At the r²SCAN+rVV10 level, monoclinic TiP₃N₆ (P2₁/c, #14) shows a density of 3.58 g/cm³, an energy above competing phases of 63 meV/atom and a cohesive energy of 5.17 eV/atom.
According to r²SCAN+rVV10, triclinic Fe₃TaSe₅ (iron tantalum selenide) (P1̄, #2) has a density of 6.39 g/cm³, an energy above competing phases of 24 meV/atom and a cohesive energy of 4.61 eV/atom.
According to r2SCAN, FeBeSi (P63/mmc) has a density of 5.19 g/cm³, a cohesive energy of 4.40 eV/atom and a states at Fermi level of 0.259 per eV per atom. In experiments on FeBeSi (Γ), the density is 5.13 g/cm³.
According to r²SCAN+rVV10, monoclinic La₄CuP₄O (Cm, #8) has a density of 5.42 g/cm³, an energy above competing phases of 79 meV/atom, a cohesive energy of 5.63 eV/atom and a states at Fermi level of 0.13 per eV per atom.
At the r²SCAN+U level, triclinic Fe₁₁O₁₂ (iron oxide) (P1̄, #2) shows a density of 5.63 g/cm³ and an energy above competing phases of 40 meV/atom.
At the r2SCAN level, orthorhombic CuGaAl₂O₅ (copper gallium aluminum oxide) (Pmmm, #47) shows a density of 4.50 g/cm³, an energy above competing phases of 155 meV/atom and a cohesive energy of 5.49 eV/atom.
At the r²SCAN+D4 level, monoclinic Cu₂WS₇ (copper tungsten sulfide) (P2₁, #4) shows a density of 3.79 g/cm³ and an energy above competing phases of 49 meV/atom.
At the r²SCAN+rVV10 level, Rh2ZrS5 (Cmcm) shows a density of 5.57 g/cm³, an energy above competing phases of 93 meV/atom, a cohesive energy of 5.11 eV/atom and a states at Fermi level of 0.01 per eV per atom.
According to r2SCAN, monoclinic Hf₂SiO₆ (P2/c, #13) has a density of 7.55 g/cm³, an energy above competing phases of 43 meV/atom and a cohesive energy of 7.35 eV/atom.
According to r²SCAN+rVV10, triclinic Bi₂SiSe₅ (P1̄, #2) has a density of 6.10 g/cm³, an energy above competing phases of 13 meV/atom and a cohesive energy of 3.38 eV/atom.
At the r2SCAN level, Sc2Fe3Si3 (Cmmm) shows a density of 4.79 g/cm³, an energy above competing phases of 40 meV/atom, a cohesive energy of 5.05 eV/atom and a states at Fermi level of 0.46 per eV per atom.
At the r²SCAN+rVV10 level, hexagonal Pt₄CuSb₃ (platinum copper antimonide) (P6₃/mmc, #194) shows a density of 13.38 g/cm³, an energy above competing phases of 47 meV/atom, a cohesive energy of 4.95 eV/atom and a states at Fermi level of 0.44 per eV per atom.
According to r2SCAN, orthorhombic SrYGaTe₄ (strontium yttrium gallium telluride) (Pnma, #62) has a density of 4.86 g/cm³, an energy above competing phases of 64 meV/atom and a cohesive energy of 3.83 eV/atom.
At the r2SCAN level, triclinic Cu₂Ga₂O₅ (copper gallium oxide) (P1̄, #2) shows a density of 5.98 g/cm³, an energy above competing phases of 24 meV/atom and a cohesive energy of 4.55 eV/atom.
At the r²SCAN+rVV10 level, nickeline (NiAs) shows a density of 7.95 g/cm³, a cohesive energy of 4.30 eV/atom and a states at Fermi level of 0.456 per eV per atom. Experiment gives NiAs (P63/mmc) a density of 8 g/cm³ (niccolite).
At the r²SCAN+U level, GaVO3 (Pna21) shows a density of 5.38 g/cm³.